At the r2SCAN+rVV10 level, rhombohedral BiAlO3 (No. 161) shows an atomic volume of 11.0 Å^3/atom.
At the r²SCAN level, FeRh4Al5 (No. 123) shows a formation energy of -0.97 eV/atom.
According to r²SCAN, NaScTe2 (10-14) (No. 166) has a VBM depth below vacuum of 4.95 eV.
According to r²SCAN, HfZrC (No. 12) has a net spin moment of 0.00 Bohr magnetons per atom.
According to r²SCAN, the (110) surface of V8N (P42/mnm) has a surface energy σ of 2.69 J/m^2.
According to r²SCAN, Ti10Ga3Sb3 (No. 42) has a density of 6.32 g/cm³, an energy above the convex hull of competing phases of 3 meV atom⁻¹, an energy of cohesion of 4.52 eV/atom and a density of states at the Fermi level of 0.58 per eV per atom.
According to r²SCAN, magnesium iron hydride (No. 225) has a calculated energy band gap of 2.47 eV.
According to r²SCAN, Fe3Pd13 (No. 123) has an atomic volume of 14.5 Å^3/atom.
At the the RPA on the volume (on r2SCAN's orbitals) level, SrAg3Sb2 (P-3m1) shows a RPA equilibrium volume of 24.25 Å^3/atom.
At the DD-r2SCANH with spin-orbit coupling level, chalcopyrite MgSiAs2 (I-42d) shows a minimum direct energy gap less the fundamental gap with the dielectric-dependent hybrid DD-r²SCANH of 0.00 eV.
According to r2SCAN+D4, tetraphosphorus pentasulfide (No. 11) has a K0 of 13 GPa.
At the the RPA on formation and cohesion (on r2SCAN's orbitals) level, ZrPt8 (No. 139) shows an E_coh (RPA) of 6.16 eV/atom.